Calculations on LaYAl2O6 (#155) (+2.4% [11-20] uniaxial strain) with DFT (r2SCAN) (remark: doubtful: the cells may differ in a second way, such as a distortion that only some of them made, so their differences needn't come from the stated change) yield a lowest optical phonon at the zone centre (negative if imaginary) of -82.04 cm⁻¹ and a mean electronic relative permittivity of 4.150.
With DFT-PBE, we obtain for PbHgS2 (#115) a lowest optical phonon at the zone centre (negative if imaginary) of 23.57 cm⁻¹.